{"formula": "Cl-doped Σ9 (114)[1-10] symmetric tilt grain boundary in fcc Rh", "case": "substituting for Rh, 0.82 solute atoms per nm²", "xc": "LAK + Landauer transport", "remark": "the same calculation in r2SCAN missed its lab check on pure metals' clean boundaries; may not be converged", "Δγ_GB (specific resistance change from the clean GB) [fΩ m²]": 0.058, "resistance-area product [fΩ m²]": 0.457, "mean electron reflectance [%]": 52.2, "G/A (Landauer) [×10¹⁵ S/m²]": 1.142}
{"formula": "W at the Σ5 (001) twist grain boundary in fcc Ir", "case": "substituting for Ir, 1.35 solute atoms per nm²", "xc": "PBEsol + SOC + Landauer transport", "remark": "the same calculation in r2SCAN missed its lab check on pure metals' clean boundaries; may not be converged", "Δγ_GB (specific resistance change from the clean GB) [fΩ m²]": 0.058, "resistance-area product [fΩ m²]": 0.669, "mean electron reflectance [%]": 56.3, "G/A (Landauer) [×10¹⁵ S/m²]": 0.8408}
{"formula": "F at the (10-13)[1-210] symmetric tilt grain boundary in hcp Ru", "case": "substituting for Ru, 1.5 solute atoms per nm²", "xc": "LAK + Landauer transport", "remark": "the same calculation in r2SCAN missed its lab check on pure metals' clean boundaries; may not be converged", "Δγ_GB (specific resistance change from the clean GB) [fΩ m²]": 0.103, "resistance-area product [fΩ m²]": 0.421, "mean electron reflectance [%]": 42.8, "G/A (Landauer) [×10¹⁵ S/m²]": 1.015}
{"formula": "Al at the Σ5 (310)[001] symmetric tilt grain boundary in bcc W", "case": "substituting for W, 6.3 solute atoms per nm²", "xc": "r2SCAN + Landauer transport", "remark": "this method missed its lab check on pure metals' clean boundaries; the solute changed the boundary's structure; may not be converged", "Δγ_GB (specific resistance change from the clean GB) [fΩ m²]": 1.2, "resistance-area product [fΩ m²]": 2.33, "mean electron reflectance [%]": 67.0, "G/A (Landauer) [×10¹⁵ S/m²]": 0.2871}
{"formula": "Ti at the Σ7 (111) twist grain boundary of fcc Cu", "case": "substituting for Cu, 2.58 solute atoms per nm²", "xc": "LAK + Landauer transport", "remark": "the same calculation in r2SCAN missed its lab check on pure metals' clean boundaries; the solute changed the boundary's structure; may not be converged", "Δγ_GB (specific resistance change from the clean GB) [fΩ m²]": 0.332, "resistance-area product [fΩ m²]": 0.437, "mean electron reflectance [%]": 32.7, "G/A (Landauer) [×10¹⁵ S/m²]": 0.7495}